| crystal | case | functional | remark | Bader charge of the attacked Y [e] | Bader charge of the leaving O [e] |
|---|---|---|---|---|---|
| non-crystalline Y₂O₃ | reaction Y-O + H2 → Y-H + H-O of one molecule with one Y-O bond, pristine state, typical 2.29 Å bond, attacked Y [6 O], leaving O [4 Y, 99°, 114° and 120° to the bond] | r2SCAN+rVV10 | a learned potential made the glass | 2.23 | -1.46 |